* TaPd9Ga2 [P4/mmm], neutral Pd on the Ta site (Pd_Ta), simulation box of 48 atoms: r²SCAN (remark: doubtful: the cells may differ in a second way, such as a distortion that only some of them made, so their differences needn't come from the stated change) D(E) averaged from about 0.4 eV below to about 0.4 eV above E_F 0.575 states/eV per atom
* δ-AuSn [P6_3/mmc], Ru on the Au site (Ru_Au), 1 in every 16 substituted: PBEsol D(E) averaged from about 0.4 eV below to about 0.4 eV above E_F 0.370 states/eV per atom